r2SCAN+rVV10 with HSE06 band edges gives a V_Au center in RbAuSe (Cmcm) a (0/−) charge transition level above the VBM of 0.61 eV and a (0/−) charge transition level below the CBM of 2.05 eV.
r2SCAN+rVV10 predicts that an ordered Cd0.5Zn0.5Te0.25Se0.75(1 1 -1) slab (C2) (outermost layer Te, subsurface CdZn, from the bulk band edges) has an ionization potential of 5.80 eV.
r2SCAN gives a TcP3(1 0 0) slab (Pnma) (outermost layer P, subsurface Tc) an offset of occupied surface levels above the VB edge of 0.11 eV and an isotropic surface stress f (tensile positive) of 1.1 N/m.
r2SCAN predicts that an Y3Mg2Au3In(0 1 1) slab (Amm2) (outermost layer YMg, subsurface Au) has an electron work function of 3.54 eV.
r2SCAN with HSE06 band edges predicts that a H_i center in InPS4 (I-4) has a (+/−) charge transition level above the VBM of 2.06 eV and a (+/−) charge transition level below the CBM of 1.44 eV.
r2SCAN gives the (110) surface of AgTeO2(NO3) (Pbcn) (ending in Ag over 2 O, from the bulk band edges) an ionization potential of 6.40 eV.
r2SCAN predicts that the (100) surface of TmNiBi (F-43m) (ending in half a plane of Ni over TmBi) (remark: 4f levels left out) has an isotropic surface stress f (tensile positive) of 0.1 N/m.
r2SCAN+rVV10 with HSE06 band edges predicts that a Br_S center in HfS3 (Cmcm) (Wyckoff position 4c at (0, 0.72, 0.25), growth conditions giving the defect its lowest formation energy) has a formation energy at the VBM for charge state +1 of 0.51 eV, a formation energy at the VBM for charge state 0 of 2.10 eV, a formation energy at the VBM for charge state -1 of 3.08 eV, a formation energy at the VBM for charge state -2 of 5.02 eV and a formation energy at the VBM for charge state -3 of 6.60 eV.